| crystal | system | theory | remark | intrinsic-atomic-orbital (IAO) charge of Ga (ground state) [e] |
|---|---|---|---|---|
| a-SiO2/(001) β-Ga2O3 heterostructure | Ga atom (bonded to 6 O at 1.89 to 2.12 Å; 1.9 Å into the β-Ga2O3 from the interface) in a stack | HSE06 hybrid DFT | one small model of the interface | 1.13 |